Simulation summary

Q: What does DFT-r2SCAN give for an In atom (neighbours O at 2.07, 2.10, 2.17, 2.17 and 2.41 Å; nearest metal Zn at 3.06 Å; 2.32 Å from the defect) at an O vacancy (charge +2; the missing O was bonded to 2 In and 1 Ga; nearest metals Ga at 2.1 Å, In at 2.3 Å, In at 3.2 Å, In at 3.2 Å and Zn at 4.0 Å) in amorphous InGaZnO4 of low density (4.75 g/cm³) (remark: such values missed their lab check, which had only other elements; a learned potential made the glass; includes a lasting rearrangement of the glass)?
A: The quadrupole coupling C_Q of ¹¹⁵In is 259 MHz and the field-gradient asymmetry η is 0.42.

Q: What does DFT-r2SCAN give for the complex formed by an Y atom occupying an Al lattice site and the N self-interstitial (Y_Al–N_i) in aluminium nitride (AlN) (charge -1, Cs symmetry, atom: the defect's N, with 1 N, 2 Al and 1 Y as neighbours)?
A: The single-atom (Einstein) wavenumber (stiffest axis, with all other atoms held) is 935 cm-1, the single-atom (Einstein) wavenumber (middle axis, with all other atoms held) is 577 cm-1 and the single-atom (Einstein) wavenumber (softest axis, with all other atoms held) is 496 cm-1.

Task: estimate the B3LYP-D4/C-PCM result for the fourth transition state in the aqueous cleavage of the Si-O bond of Si(OSiH3)2(O⁻)-OSiH3 (a cluster model of SiO2 in an alkali) by acid hydrolysis with H3O⁺ (3 further explicit waters, etchant at 1 mol/L, associative path; at this point: Si-O breaks).
Answer: Si-O distance (bond to the leaving group) 2.306 Å and magnitude of the imaginary frequency 122 cm-1

Task: estimate the r2SCAN on HSE06 geometries result for the complex formed by a Si atom occupying a Hf lattice site and a Zr atom occupying a Hf lattice site (Si_Hf–Zr_Hf) in ferroelectric orthorhombic hafnium dioxide (charge -1, spin 1/2, about C1 symmetry, nucleus: Si with 3 O at 1.68 to 1.71 Å, part of the defect and with the most spin) (remark: the electron may be partly the host's own).
Answer: net spin on the atom (in its Voronoi cell) 0.600 electrons

Q: What does DFT-HSE06 give for interstitial Si near the interface of SiO2 on Si3N4 (2.4 Å into the amorphous Si3N4 from interface 1, bonded to 2 N + 1 O + 1 Si at charge +2, bonded to 2 N + 1 Si at charge -2) (remark: one site in one model; the defect moves or rebonds away from this site)?
A: The net spin moment (charge state 0) is 0.00 μB, the length of the Si atom's shortest bond, to N (charge state 0) is 1.741 Å and the intrinsic atomic orbital (IAO) charge of the Si atom (charge state 0) is 1.02 e.

Q: What does rev-vdW-DF2 on r2SCAN+rVV10 geometries give for the reaction Si-F + H2S → Si-SH + HF of one molecule with one Si-F bond in 7 at.% F-doped silica glass (SiOF) modeled as Si36F8O68 (average of 3 typical bonds) (remark: barely checked against measurements; the glass is a bond-switching model; probably about 0.2 eV too low, to judge by coupled cluster on molecules)?
A: The transition-state energy (relative to the free gas and the empty glass) is 1.64 eV and the activation barrier (from the molecule's lowest state beside the bond) is 1.65 eV.

Q: What does r2SCAN+rVV10//rev-vdW-DF2 give for RuCl2(CO)3* on CH3-precovered Ru(0001), 3.9 CH3 nm⁻² (A = 1.02 nm²) (remark: the same calculation in rev-vdW-DF2 missed its lab check on clean surfaces; it may split as it lands)?
A: The adsorption energy (negative if bound) is -4.86 eV.

Q: What does B3LYP-D4/C-PCM with 12 explicit outer waters give for [Ru(C2H7NO)(OH)(H2O)4]+ in aqueous media (octahedral, singlet, ligand bound by 1 amine N, protonated at alcohol O; ligand, in any protonation state: ethanolamine)?
A: The mean bond length from Ru to the ligand's amine N is 2.115 Å, the mean bond length from Ru to hydroxide is 2.126 Å, the mean bond length from Ru to water is 2.182 Å, the number of hydrogen bonds donated to the outer waters is 8 and the number of hydrogen bonds accepted from the outer waters is 5.

Q: What does ωB97M-V/SMD//B3LYP-D4 with no outer waters give for the aqueous equilibrium [VO(H2O)5]²⁺ + C4H4O6²⁻ ⇌ [VO(C4H4O6)(H2O)3] + 2 H2O (ligand, in any protonation state: L-tartrate) (remark: this method missed its lab check; the method's mean absolute error on like measurements is 9.3 log units)?
A: The log10 of the binding constant at 25 °C is 15.6 and the standard Gibbs energy of reaction at 25 °C is -89.0 kJ/mol.

Q: What does optB88-vdW on rev-vdW-DF2 geometries give for an ordered monolayer of the phosphonic acid C11H25O4P (R-PO(OH)2 → RPO3H* + ½ H2, R = 11-hydroxyundecyl) on adsorbate-free Ta(110) surface (5.21 × 10¹⁴ molecules/cm², 2 per cell) (remark: this kind of calculation missed its lab check; such changes were mostly too negative; noisy by about 0.05 eV)?
A: The change in work function on coating is -1.84 eV.

Q: What does DFT-r2SCAN give for an O atom (bonded to 2 In and 2 Zn; 3.45 Å from the defect) at interstitial H (charge -1; as a hydroxyl; nearest metals Zn at 2.3 Å, In at 2.6 Å, Ga at 2.8 Å, In at 2.9 Å and Zn at 3.0 Å) in amorphous In-Ga-Zn oxide (In:Ga:Zn = 5:1:3) (remark: not checked against measurements; a learned potential made the glass; it may ionize in a larger cell; metals trap two of the electrons, and in HSE06 such forms are almost never as stable as charge +1; without the cell's charged background, about 0.2 eV higher per unit of positive charge; with the core hole its sign may differ)?
A: The initial-state O 1s binding-energy shift (relative to its element's mean in the defect-free film) is 0.34 eV and the initial-state O 1s binding-energy shift (relative to the same atom without the defect) is 0.14 eV.

Q: What does harmonic transition-state theory on rev-vdW-DF2 give for the decomposition of adsorbed SiF3CH3 to adsorbed SiF2CH3 and adsorbed F on silicon-terminated HfSi(210) (indexed with b < c < a) (remark: this method missed its lab check on barriers; DFT didn't follow the whole path)?
A: The log10 of the forward rate constant in s⁻¹ (200 °C) is 8.4, the log10 of the forward rate constant in s⁻¹ (300 °C) is 9.1, the log10 of the forward rate constant in s⁻¹ (400 °C) is 9.6, the log10 of the backward rate constant in s⁻¹ (300 °C, per site at unit coverages) is 4.0 and the log10 of the reaction probability per collision from the gas (300 °C) is -2.3.

Q: What does DFT-r2SCAN give for an O atom (bonded to 1 In and 2 Ga; 2.94 Å from the defect) at interstitial H (charge +1; as a hydroxyl; nearest metals Ga at 2.3 Å, Ga at 2.5 Å, In at 2.5 Å, Ga at 2.6 Å and Ga at 3.0 Å) in amorphous InGaO_x (In/Ga = 1/5) (remark: such values missed their lab check; a learned potential made the glass)?
A: The quadrupole coupling C_Q of ¹⁷O is 6.37 MHz and the field-gradient asymmetry η is 0.28.

Task: estimate the PBEsol ΔSCF on r2SCAN+rVV10 geometries result for an O atom (in C2H7O2Si; bonded to H and Si; donating an H bond to O) of the adsorbed product of the step O-SiMe(OMe)2* + H2O → O-SiMe(OH)(OMe)* + MeOH (earlier: SiMe(OMe)3 binds at O-H and loses OMe as MeOH) on amorphous SiO2 with 4.1 OH per nm² (coverage 0.69 per nm²) (remark: not checked against measurements; one small patch, and a learned potential made the glass; the surface is metastable, as it has a lower form; the product may have lower forms).
Answer: core-level O 1s binding-energy shift (relative to O bonded to 2 H in gaseous H2O) -2.01 eV

Q: What does RPBE//rev-vdW-DF2 give for the reaction 3 WOF4(g) + 1/2 chd(g) → W(s) + 2 WF6(g) + 3 CO(g) + 2 H2(g) (chd: 1,3-cyclohexadiene) (remark: this method missed its lab check, putting depositions too far uphill)?
A: The electronic reaction energy is 5.79 eV, the reaction free energy with each gas at 1 bar (200 °C) is 3.08 eV, the reaction free energy with each gas at 1 bar (300 °C) is 2.62 eV and the reaction free energy with each gas at 1 bar (400 °C) is 2.16 eV.

Q: What does RPBE on rescaled rev-vdW-DF2 geometries give for B diffusion into the Al-terminated RuAl(100) surface (1.4 B atoms/nm², from the lowest-energy site within 2.15 Å below the surface to the lowest-energy site at a depth of 2.15–4.3 Å) (remark: not checked against measurements; metastable, as a structure with a displaced host atom lies lower; a lower minimum on the outer side makes the barrier from there higher; not the effective barrier, as the route passes a lower minimum that would trap the atom)?
A: The energy of the saddle point relative to the starting site (without zero-point energy) is 0.59 eV.